Computed values

Compound & Symmetry & Functional & Remark & Result \\
\hline
MnRuPdAl & F$\bar{4}$3m, #216 & mBEEF & not the ground state & N(E) within ~0.2 eV of E$_F$ 0.555 states/eV per atom; mean magnitude of the group velocity on the Fermi surface 2.902 10⁵ m/s; spin polarization near E$_F$ 71.50 %; maximum spin magnetic moment on a single atom 3.830 μB \\
NbRuCuAl & F$\bar{4}$3m, #216 & r2SCAN & - & N(E) within ~0.2 eV of E$_F$ 0.889 states/eV per atom; mean magnitude of the group velocity on the Fermi surface 2.671 10⁵ m/s \\